Calculated properties

Calculations on SnGe3Se3Te (space group Pm) (+1.12% shear strain between [010] and [100]) with GLLB-SC yield a directional harmonic mean hole mass ⟨1/mh*⟩⁻¹ of 0.441 m_0.
Calculations on Sr4BiBr5 (space group C2/m) with DFT (r2SCAN) yield a directional harmonic mean hole mass ⟨1/mh*⟩⁻¹ of 0.535 m_0, a GH of 9.17 GPa, a modulus of elasticity (Hill average) of 22.73 GPa, a Hill-averaged Poisson ratio of 0.240 and an aggregate compressional wave velocity VP of 2.564 km/s.
Calculations on monoclinic Ca4SeSr2Te5 (space group C2/m, No. 12) (+2% uniaxial strain along [010], other dimensions held) with DFT (PBEsol) yield a directional harmonic mean hole mass ⟨1/mh*⟩⁻¹ of 0.337 m_0, a strain energy per atom of 2.617 meV atom⁻¹ and a tension-positive uniaxial stress of 1.351 GPa.
With DFT (PBEsol), we obtain for rhombohedral indium gallium aluminum arsenide InGa3Al3As7 (space group R3m, No. 160) (-1.5% biaxial strain in the (0001) plane) a directional harmonic mean hole mass ⟨1/mh*⟩⁻¹ of 0.177 m_0, a strain energy per atom of 5.079 meV atom⁻¹ and a mean biaxial stress (tension positive) of -2.359 GPa.